Simulation summary

We ran DFT (PBEsol) on a (110)-oriented RuTa5 surface (No. 123) (6.8 Å film) and found that its work function is 4.69 eV.
We ran rev-vdW-DF2 on TiZr2Se6 (No. 12) and found that its volume is 24.0 Å³ per atom.
We ran HSE12s on Na2CN2 (No. 12) and found that its volume is 13.0 Å³ per atom.
When a (11-20)-oriented Sc3GeS2 surface (No. 164) (3.7 Å film) is calculated with DFT (PBEsol), the density of states within about 0.2 eV of the Fermi level is 0.518 states/eV per atom.
When a cadmium-on-lead substitution in tetragonal PbO (1 in 16) is calculated with r2SCAN+rVV10, the substitution energy is 0.93 eV.
When a chlorine-on-selenium substitution in ordered Cd0.25Hg0.75Se (No. 121) (1 in 16) is calculated with mBEEF, the calculated gap between filled and empty levels is 0.000 eV.
When a mercury-on-aluminum substitution (10-fold site) in Al3Pd7 (No. 2) (1 in 9) is calculated with hybrid DFT (HSE06), the density of states within about 0.4 eV of the Fermi level is 0.231 states/eV per atom.
We ran DFT (r2SCAN) on a (101)-oriented SnRu5Hf4 surface (No. 123) (9.5 Å film) and found that its surface energy is 2.80 J/m².
When Sr4BiBr5 (C2/m) is calculated with DFT (r2SCAN), the calculated smallest direct gap is 1.643 eV.
We ran DFT (LDA) on a neutral missing copper atom (4-fold site) in Ga4Cu3IrSr2 (No. 115) (30-atom cell) and found that its density of states within about 0.4 eV of the Fermi level is 0.500 states/eV per atom.
We ran hybrid DFT (HSE06) on a germanium-on-arsenic substitution (next to 2 Al and 2 In) in AlIn2As3 (No. 20) (1 in 12) and found that its calculated widest gap near the Fermi level is 0.860 eV and its calculated gap between filled and empty levels is 0.000 eV.
When a neutral missing yttrium atom in Al2ScYN4 (No. 10) (32-atom cell, from the pure elements) is calculated with vdW-DF2 (remark: doubtful: it includes the strain energy of another functional's geometry), the defect formation energy is 6.11 eV.
We ran rev-vdW-DF2 on a (100)-oriented AlIn2N2As surface (No. 44) (9.2 Å film) (remark: doubtful: it includes the strain energy of another functional's geometry) and found that its surface energy is 1.05 J/m².
When Zr4SO3H4Br4 (No. 160) is calculated with rev-vdW-DF2, the energy of formation is -1.74 eV per atom.
We ran DFT (PBEsol) on the (010) surface of GaAlAsSb (Pmm2) (10.5 Å film) and found that its electron affinity is 4.35 eV.
We ran hybrid DFT (HSE06) on a neutral missing strontium atom in SrBaSi (No. 62) (24-atom cell) (remark: doubtful: the moment doesn't fit the electron count, so bands are partly filled on this k-mesh) and found that its calculated widest gap near the Fermi level is 0.294 eV, its calculated gap between filled and empty levels is 0.000 eV, its net spin moment of the cell is 1.5 μB and its largest spin moment on one atom is 0.402 μB.